Calculated properties

We ran r2SCAN meta-GGA on tetragonal Y5CSe4 (I4/m) and found that its absorption cross section per particle volume (C_abs/V) for a small sphere immersed in water, 400 to 700 nm is 15 μm²/μm³ and its absorption cross section per particle volume (C_abs/V) for a small sphere immersed in water, 700 to 1350 nm is 25 μm²/μm³.